Simulation summary

Q: What does r²SCAN give for the Fe-Co-Ir compound FeCo4Ir (space group P4/mmm, no. 123)?
A: The unscreened Drude plasma frequency ħω_p is 6.24 eV, the smallest principal Drude plasma energy ħω_p is 5.87 eV, the ħω of the lowest plasmon is 14.87 eV, the quasi-static Q_LSPR (−ε_1/ε_2) at 633 nm is 0.36, the solar absorptivity of the opaque material is 34 % and the VLT (10 nm film) is 27 %.

Q: What does r²SCAN give for the Ca-Cu-Al compound CaCu3Al5 (space group Cmcm, no. 63)?
A: The computed energy gap is 0.0 eV.

Task: estimate the r²SCAN+U shifted to the HSE06 gap result for CsU(PO4)2 (space group C2/m).
Answer: long-wavelength limit of the optical refractive index n_∞ 1.67, high-frequency dielectric constant 2.78, real part of the complex refractive index at 589 nm 1.70, long-wavelength Δn 0.017, birefringence Δn at 589 nm 0.020 and ν_d 28

Task: estimate the r²SCAN result for wurtzite GaN (space group P63mc).
Answer: electron DOS effective mass 0.19 m_0, 300 K effective density of conduction-band states N_C 2e+18 per cm³, energy of the next conduction band above the lowest one 2.39 eV, effective mass of holes 1.5 m_0, density of states effective mass of holes 2.4 m_0 and valence-band effective DOS at 300 K 9.6e+19 per cm³
Experiment gives GaN (P63mc) a hole mass of 0.8 m_e (wurtzite).